First-principles data

Q: What does rev-vdW-DF2//r²SCAN+rVV10 give for the reaction [C6H6N]* + HfCp2Cl2 → Cl* + [C6H6N]Hf(C5H5)2Cl (HfCp2Cl2 = dichlorobis(cyclopentadienyl)hafnium) at a full inhibitor layer of aniline (bound by aniline + OH* → C6H6N* + H2O; 4.2 per nm²), less one molecule per cell, on a-HfO2 (6.7 OH/nm²) (1.19 nm² supercell) (remark: not checked against measurements; from a constrained structure, not a true saddle; one patch of a glass that a learned potential made)?
A: The E_TS relative to the separated reactants is 1.34 eV and the barrier height measured from the adsorbed state is 2.11 eV.

Task: estimate the HSE06 on r²SCAN geometries result for an O atom (neighbours Ga at 1.95 Å (which has 5 O), In at 2.17 Å (6 O), In at 2.19 Å (5 O), In at 2.20 Å (4 O); 3.11 Å from the defect) at an O vacancy holding one H (charge 0; as H on metal; the missing O was bonded to 1 In, 1 Ga and 1 Zn; nearest metals Zn at 2.1 Å, Ga at 2.2 Å, In at 2.3 Å, Zn at 2.8 Å and In at 3.0 Å) in InGaZnO4 in a low-density amorphous state at 5.24 g/cm³ (remark: a learned potential made the glass; this form is never the stable one in HSE06).
Answer: N_s↑ − N_s↓ in the atom's PAW sphere 0.009 electrons and on-site p spin magnetisation within the PAW radius 0.051 electrons

Task: estimate the r²SCAN+rVV10 result for AsH3 adsorbed on a free monolayer of h-BN (coverage 0.74 per nm², intact) (remark: not checked against measurements).
Answer: E_ads (negative for stable adsorption) -0.20 eV

Task: estimate the PBE0-D3(BJ) result for the gas-phase reaction TiCl3(NHiPr) → TiCl3(NH2) + propene (remark: not checked against measurements).
Answer: enthalpy of reaction at 298 K 97.1 kJ mol⁻¹ and reaction entropy change at 298 K, 1 bar 193 J/(mol K)

Q: What does PBEsol give for polar orthorhombic (space group No. 29) Hf0.5Zr0.5O2 co-substituted with Gd (3.12% of cation sites) and Ga (3.12% of cation sites) plus compensating O-site vacancies (1.56% of O sites) (unstressed, disorder represented by a single Hf15Zr15GdGaO63 quasirandom cell)?
A: The average low-frequency dielectric constant at constant strain is 25.2, the static k value along the long a-axis at fixed strain is 21.6, the static relative permittivity ε_r along the b axis at constant strain is 26.6 and the static dielectric constant parallel to the polarization axis c at constant strain is 27.4.

Q: What does r2SCAN give for a Zn atom (bonded to 4 O; 3.64 Å from the defect) at an O vacancy (charge +2; the missing O was bonded to 3 Ga; nearest metals Ga at 2.4 Å, Ga at 2.5 Å, Ga at 2.6 Å, Ga at 2.8 Å and Zn at 3.0 Å) in amorphous Ga-Zn oxide (Ga:Zn = 2:1) (remark: not checked against measurements; a learned potential made the glass; includes a lasting rearrangement of the glass; without the cell's charged background, about 0.2 eV higher per unit of positive charge; with the core hole its sign may differ)?
A: The initial-state Zn 1s core-level binding energy shift relative to the Zn average in the defect-free film is 0.34 eV and the ΔE_B(Zn 1s, initial state) with respect to the same site in the defect-free cell is -0.12 eV.

Task: estimate the transition-state theory on HSE06-D3(BJ)//r²SCAN+rVV10 result for methanesulfonic acid adsorbed on methylated amorphous SiO2 with 2.8 Si-CH3/nm² and 1.4 OH/nm² (model of SiOCH) (1.45 nm² supercell) (remark: not checked against measurements; one patch of a glass that a learned potential made; the slab may have a lower form).
Answer: Arrhenius activation energy for molecular desorption (250 °C) 0.96 eV, log10 of the rate coefficient for molecular desorption in s⁻¹ at 150 °C 6.3, log10 of the rate coefficient for molecular desorption in s⁻¹ at 250 °C 8.5, log10 of the rate coefficient for molecular desorption in s⁻¹ at 350 °C 9.9 and log10 of the rate coefficient for molecular desorption in s⁻¹ at 450 °C 11.0

Q: What does ωB97M-V/SMD//B3LYP-D4 with no outer waters give for [FeCl3(H2O)3] in aqueous solution (distorted octahedral, sextet)?
A: The Fe IAO atomic charge is 1.71 e, the IAO charge per coordinated Cl (avg.) is -0.66 e, the IAO charge per coordinated H2O (avg.) is 0.09 e, the max q_IAO(H) is 0.434 e and the spin population on Fe is 4.21.

Task: estimate the LAK ΔSCF on r²SCAN geometries result for a Hf atom (bonded to 6 O at 1.99 to 2.31 Å; 3.1 Å into the monoclinic HfO2(010) from the electrode's outer plane) in a stack of monoclinic HfO2(010) between W(110) electrodes (remark: atoms' shifts narrowly missed their lab check; one small model of the interface; a final state screened by an electron from the metal, up to 1 eV under the poorly screened one; the oxide's binding energies are probably too high).
Answer: Hf 4f binding energy relative to gas-phase HfF4 (solid referenced to the Fermi level, gas to the vacuum level) -8.73 eV

Q: What does ωB97M-V//r²SCAN+rVV10 give for the reaction O-H* + Sn(tBu)(NMe2)3 → O-Sn(tBu)(NMe2)2* + HNMe2 (first ligand exchange) on hydroxylated beta-Ga2O3 (010) surface with 5.8 terminal and 5.8 bridging OH groups per square nanometre (1.37 nm² surface cell) (remark: r2SCAN+rVV10 missed its lab check on barriers; includes a rearrangement after desorption; other bonds change too)?
A: The overall barrier height, largest energy difference between any state and a later, higher one, counting desorption is 0.25 eV.

Task: estimate the rev-vdW-DF2 result for the reaction Ti(N(CH3)2)2Cl2* + Si* → Ti(N(CH3)2)2Cl* + SiCl* on Si-terminated C54-TiSi2(111) (remark: this method missed its lab check; the surface itself rearranges; the barrier may be too low, as DFT didn't follow the whole path).
Answer: energy barrier measured from the isolated adsorbed reactants 0.77 eV

Q: What does r²SCAN on r²SCAN+rVV10 geometries give for Al substituting for Ti at the 180° domain wall on (100) in tetragonal BaTiO3 (SrTiO3-clamped a and b axes, net charge -1 on the defect, crystal coordinates (0.5, 0.5, 0.5) in the non-polar parent cell, defect density on the wall 1 per 65 Å²) (remark: not checked against measurements; uncorrected for its images' field, which can attract the wall)?
A: The E_b to the domain wall (positive if attractive) is 0.008 eV and the abs(ΔE) between the two domains is 0.000 eV.